With PET-OMat-S (machine-learned potential), we obtain for ordered In$_{0.5}$Ga$_{0.25}$Al$_{0.25}$N [Cm] (under uniaxial strain of +0.75% in the [100] direction) an atomic volume of 13.6 Å³/atom.